DFT results

r²SCAN+U+rVV10 predicts that monoclinic Co5MnO12 (C2/m) has a volume per atom of 10.0 Å³ per atom.
r²SCAN predicts that trigonal V4Zn2CN (P-3m1) has a volume per atom of 11.7 Å³ per atom.
r²SCAN gives orthorhombic Ca5LaMg6 (Immm) a volume per atom of 31.5 Å³ per atom.
r²SCAN+rVV10 predicts that orthorhombic Ba2AuAs3 (Fmmm) has a volume per atom of 28.0 Å³ per atom.